Calculated properties

| formula | space group | method | remark | mixing energy relative to Hg2Zn2STe3 and Hg2Zn2SeTe3 in the Cm structure [meV/atom] |
|---|---|---|---|---|
| ordered Hg0.5Zn0.5Se0.125S0.125Te0.75 | P1, #1 | r²SCAN50 | doubtful: it includes the strain energy of another functional's geometry | 0.146 |